DFT results

| Compound | Symmetry | Method | Formation enthalpy [eV atom⁻¹] |
|---|---|---|---|
| BiLaSbZn | P4/nmm | DFT-r2SCAN | -0.69 |
| NaCu4As2 | R-3m | DFT-r2SCAN | -0.19 |